Hf₅Sb₄ (#193) was studied in PBEsol, where its computed energy band gap equals 0.00 eV.
In₃Ga₂As₅ (#5) (biaxial ε_∥ = +1.2%, (100) plane) was studied in PBEsol, where its computed energy band gap equals 0.00 eV.
Within PBEsol, PdCu₂Si (#123) is found to have a computed energy band gap of 0.00 eV.
Within PBEsol, La4IrO7 (C2/m) (at 2 GPa) is found to have a computed energy band gap of 0.00 eV.